Computed values

Task: estimate the rev-vdW-DF2 result for α-Ti (P63/mmc).
Answer: density of states within about 0.4 eV of the Fermi level 1.328 states/eV per atom